When defect chalcopyrite cadmium selenogallate is calculated with revPBE, the energy of formation is -0.7 eV per atom.
When a chlorine substitutional on selenium (site 5 of 7) in monoclinic ordered MoS0.25Se1.75 (Pm) (1 in every 14 substituted) is calculated with rev-vdW-DF2, the computed widest gap near the Fermi level is 0.581 eV and the computed gap between filled and empty levels is 0.000 eV.
We ran PBEsol+D3(BJ) on La4Bi3 (I-43d) (remark: doubtful) and found that its density of states within about 0.4 eV of the Fermi level is 1.019 states/eV per atom.
We ran DFT (PBE) on a tetragonal sodium orthothiostannate(001) slab (P-421c) (3.5 Å thin film) and found that its mean distance to the nearest neighbour is 2.586 Å, its distance between the film's outermost nuclei is 2.171 Å and its shortest distance between two atoms is 2.467 Å.
When a neutral O vacancy in rutile SnO2 (P42/mnm) (24-atom cell, Sn-rich) is calculated with r2SCAN+rVV10 (remark: doubtful: it includes the strain energy of another functional's geometry), the defect formation energy is 1.8 eV.
When an orthorhombic Ni3CoB2(110) slab (Fmm2) (5.4 Å thin film) is calculated with PET-OMat-S (machine-learned potential), the surface energy is 2.4 J/m².
When a sulfur substitutional on antimony in cubic CdAgSb (F-43m) (1 in every 8 substituted) is calculated with DFT (PBE), the lattice constant a is 6.656 Å, the mean distance from the doped site to its 4 nearest neighbours is 2.815 Å and the change in volume per atom is -1.227 %.
We ran PBE+D3(BJ) on an alpha-lanthanum carbide(001) slab (16.3 Å thin film) and found that its density of states within about 0.2 eV of the Fermi level is 0.374 states/eV per atom.